Calculated properties

Q: What does r2SCAN on r2SCAN+rVV10 geometries give for a surface O atom (bonded to H and 2 Zr; donating an H bond to O; 1.0 Å below the surface's top heavy atom; one of 3 alike) of hydroxylated m-ZrO2(-111) surface with terminal OH, bridging OH and H2O coverages of 2.3, 2.3 and 2.3 nm⁻²?
A: The atoms-in-molecules (AIM) charge on O in the ground state is -1.38 e and the Bader atomic charge q(O) in the core-hole final state, hole charge counted is -0.84 e.

Task: estimate the r2SCAN + spin-orbit coupling result for SrCu2Ge2 [I4/mmm] (r2SCAN lattice parameters and atomic positions).
Answer: areal ballistic conductance for transport normal to the (001) plane 0.651 ×10¹⁵ S/m², areal ballistic conductance for transport normal to the (100) plane 0.536 ×10¹⁵ S/m², areal ballistic conductance for transport normal to the (110) plane 0.528 ×10¹⁵ S/m², areal ballistic conductance for transport normal to the (101) plane 0.558 ×10¹⁵ S/m² and areal ballistic conductance for transport normal to the (111) plane 0.539 ×10¹⁵ S/m²

Task: estimate the r2SCAN+rVV10 result for a wurtzite GaN(0001) film sandwiched between two Ni(111) electrodes under short-circuit boundary conditions (t_FE = 8 cation layers, Ni (fcc) strained to the FE, abrupt interfaces, single domain, P pointing toward higher layer numbers) (remark: not checked against measurements).
Answer: plane-resolved DOS at E = E_F in cation plane no. 1 0.019 per eV per cation, plane-resolved DOS at E = E_F in cation plane no. 2 0.0025 per eV per cation, plane-resolved DOS at E = E_F in cation plane no. 3 0.00041 per eV per cation, plane-resolved DOS at E = E_F in cation plane no. 4 0.00020 per eV per cation, plane-resolved DOS at E = E_F in cation plane no. 5 0.00066 per eV per cation and plane-resolved DOS at E = E_F in cation plane no. 6 0.0034 per eV per cation

Task: estimate the ωB97M-V//ωB97X-D3(BJ) result for the gas-phase dissociation Sn(O)Me⁻ → SnMe⁻ + O (remark: not checked against measurements).
Answer: energy change on dissociation at 0 K 5.01 eV

Task: estimate the r2SCAN meta-GGA result for the Si₂N dangling-bond center near the Si(001)–Si2N2O interface after H addition (within non-crystalline Si2N2O, 0.4 Å from interface no. 1) (remark: one site in one model; this method missed its lab check).
Answer: d(N-H), q = 0 1.016 angstrom, harmonic N–H stretching wavenumber in charge state 0 3451 cm-1, anharmonic N–H stretching frequency, charge state 0 3281 cm-1, harmonic N–deuterium stretch wavenumber, q = 0 2522 cm-1 and anharmonically corrected N-D stretch wavenumber for charge state 0 2431 cm-1

Task: estimate the HSE06 hybrid DFT result for Au on Si's site in 4H-SiC [P63mc] (on the hexagonal site of Si, net spin 2 μB at charge +1 and 3 μB at charge 0) (remark: from an extrapolated curve; such barriers missed their lab check, and real ones can be far lower).
Answer: ΔE_b for hole capture, q = 0 (classical, from potential energy curves along the configuration coordinate) 0.08 eV

Task: estimate the r2SCAN meta-GGA result for Cr at an interstitial site in ferroelectric LN [R3c] (remark: a lower state may be missing; the guest may have taken a host atom's site).
Answer: m_loc(Cr), q = +3, PAW-sphere projection 2.60 μ_B

Q: What does r2SCAN meta-GGA give for Si3Ge (P-4m2) with Al on 3.12% of the Ge sites (3.8×10²⁰ cm⁻³) (ordered alloy, periodic array of neutral dopants, at the undoped r2SCAN lattice, no spin-orbit coupling) (remark: not checked against measurements)?
A: The energy of the conduction valley at 0.33 of the way from Γ to Z relative to the band edge (undoped host) is 0.189 eV and the change on doping in the energy of the conduction valley at 0.33 of the way from Γ to Z relative to the band edge is -0.009 eV.

Task: estimate the rev-vdW-DF2//r2SCAN+rVV10 result for H2S adsorbed on amorphous HfO2 with 6.7 F per nm² (coverage 0.84 per nm², intact) (remark: not checked against measurements; one small patch, and a learned potential made the glass; the surface is metastable, as it has a lower form).
Answer: adsorption energy (negative if bound) -0.77 eV

Q: What does harmonic transition-state theory on RPBE//rev-vdW-DF2 give for the reaction COH* → CO* + H* on Ni/Si-terminated NiSi(010) (axes b < a < c)?
A: The log10 of the forward rate coefficient in s⁻¹ at 200 °C is 7.5, the log10 of the forward rate coefficient in s⁻¹ at 300 °C is 8.4, the log10 of the forward rate coefficient in s⁻¹ at 400 °C is 9.0 and the 300 °C reverse rate constant per site at unit coverages, log10(k/s⁻¹) is -0.5.

Task: estimate the HSE06 hybrid DFT result for Fe at an interstitial site in monoclinic gallia (lowest-energy structure on the migration pathway) (remark: a rival form or path lies close; not checked against measurements).
Answer: relaxation volume (charge state +2, electron reservoir at the VBM) 16.2 Å³ and relaxation volume in charge state +2 with the Fermi level at the conduction band minimum 31.0 Å³

Q: What does r2SCAN meta-GGA give for a single Cu self-diffusion hop by the vacancy mechanism in Cu3Al [Pmmn] (2.56 Å hop between equivalent Cu(4e) sites, fractional vector (0, 0.5, 0), a < b) (remark: not checked against measurements)?
A: The migration energy E_m is 0.74 eV.

Task: estimate the ωB97M-V//ωB97X-D3(BJ) result for gaseous Mo(CO)(CNMe)⁺ (sextet, cation of: carbonyl(methyl isocyanide)molybdenum).
Answer: electronic energy of the quartet relative to the sextet 0.33 eV

Q: What does RPBE//rev-vdW-DF2 give for the reaction NH3* + I* → NH2* + HI* on the Ru(0001) surface (remark: only an estimate, as no saddle converged)?
A: The E_TS − E_IS, with the reactants adsorbed separately as the initial state is 2.28 eV.

Q: What does RPBE give for a 6-atom Ru cluster on bare θ-TaN(0001), ending in Ta (lowest form found, unreacted with the surface) (remark: the same calculation in r2SCAN+rVV10 missed its lab check)?
A: The E_b = [n E_adatom/slab − E_cluster/slab − (n − 1) E_slab]/n is -0.34 eV, the energy per atom relative to the bulk metal is -0.21 eV, the binding energy per atom relative to free atoms (positive = bound) is 6.19 eV and the fragmentation energy into adsorbed clusters of 3 and 3 atoms is -0.17 eV.

Q: What does r2SCAN+rVV10 give for the reaction Si-H + NH3 → Si-NH2 + H2 of one molecule with one Si-H bond in a-SiCN:H (21 at.% H, Si46N32C26H28) (at one 1.49 Å bond picked for a low product, with the attacked Si bonded to 1 H, 2 N and 1 C, and the leaving H to 1 Si, at the transition state) (remark: the glass is a bond-switching model)?
A: The wavenumber of the imaginary mode with the remaining glass immobilised is 1375 cm-1, the d(Si–H) between the attacked and leaving atoms is 1.84 angstrom, the Si–N distance (attacked atom to the molecule's N) is 1.84 angstrom, the distance d(N–H) between the molecule's N and the H being transferred is 1.26 angstrom and the internuclear distance r between the leaving and transferred H atoms is 1.08 angstrom.

Task: estimate the r2SCAN+rVV10//rev-vdW-DF2 result for SiH3SiH2* → SiH3* + SiH2* on hex. MoSi2(10-11) (Si-term.) (remark: not checked against measurements; a bond is so stretched that an adsorbate may be little more than its pieces).
Answer: reaction energy E_rxn, non-interacting separate adsorbates -0.65 eV

Task: estimate the rev-vdW-DF2 result for H(ads) on Rh(111) predosed with H to 11.9 atoms per nm² (A = 1.01 nm²).
Answer: adsorbate net charge from Bader charge analysis -0.15 e, adsorbate-induced work function change -0.01 eV and ω_max of the adsorbate (harmonic) 1141 cm-1

Q: What does r2SCAN-D4//ωB97X-D3(BJ) give for the dissociation of SeO2F2 into SeOF2 and O in the gas phase (remark: not checked against measurements)?
A: The bond strength (BDE, 0 K) is 2.25 eV.

Task: estimate the RPBE on rescaled rev-vdW-DF2 geometries result for Cl in place of one Ni atom in the top plane of the ferromagnetic Ni(111) surface (off-site relaxation of Cl) (remark: the same calculation in rev-vdW-DF2 missed its lab check on pure metals; metastable, as the impurity lies lower away from the site).
Answer: E_sub (Cl from HCl(g) − ½ H2(g), Ni to FM bulk Ni) -0.03 eV and seg. energy (ref. like site at depth 4.0 Å, negative favors this site) -3.52 eV

Task: estimate the r2SCAN meta-GGA result for Mo2BC [Cmcm] (r2SCAN structure, axes c < a < b) (remark: the lattice has imaginary phonons at 295 K in one or more functionals).
Answer: a-axis ρ₀λ figure of merit in the constant-mean-free-path approximation 8.72 ×10⁻¹⁶ Ω m², ρ₀λ product along b (constant mean free path approximation) 23.5 ×10⁻¹⁶ Ω m², ρ₀λ product along c (constant mean free path approximation) 9.06 ×10⁻¹⁶ Ω m² and resistivity scaling figure of merit ρλ (constant-λ approximation, from orientation-averaged σ) 11.2 ×10⁻¹⁶ Ω m²

Task: estimate the r2SCAN+rVV10 result for Mo(CO)6 adsorbed on a full inhibitor layer of butanethiol (bound by BuSH → C4H9S* + ½ H2; 5.9 per nm²), less one molecule per cell, on bare Mo(110) (1.54 nm² cell).
Answer: minimum interatomic distance between O of the adsorbed molecule and H of the inhibitor layer 2.54 angstrom, elevation of the precursor's Mo above the highest non-hydrogen atom of the undisturbed layer 2.2 angstrom and sum of the Bader net atomic charges over the adsorbed molecule -0.15 e

Q: What does LAK with a full core hole on r2SCAN geometries give for an O atom (of a hydroxyl; neighbours In at 2.22 Å (which has 5 O), In at 2.30 Å (6 O), In at 2.45 Å (6 O); H at 0.986 Å; 0.99 Å from the defect) at interstitial H (charge +1; as a hydroxyl; nearest metals In at 2.6 Å, Ga at 2.6 Å, In at 2.6 Å, Ga at 2.6 Å and In at 2.9 Å) in amorphous In-Ga-Zn oxide (In:Ga:Zn = 2:1:1) (remark: such values missed their lab check; a learned potential made the glass; includes a lasting rearrangement of the glass)?
A: The defect-induced shift of the same atom's O K-edge onset is 1.78 eV and the O K-edge XAS spectral centroid relative to that of the same atom in the absence of the defect is 0.75 eV.

Q: What does PBEsol ΔSCF on r2SCAN geometries give for a pair made of N substituting for S and the S vacancy in 2H-tungsten disulphide [P63/mmc] (2H polytype, at the measured lattice, charge -1, atom: W with 1 N at 1.99 Å and 4 S at 2.39 to 2.41 Å, 2.0 Å from the defect) (remark: such values missed their lab check, which had only other elements)?
A: The W 4f core-electron binding energy shift (ΔCEBE) relative to the pristine lattice is -0.50 eV.